Crystal, Space group, Theory, Computed bandgap [eV]
MgCd2S3, I-4m2, HSE06@PBE, 2.71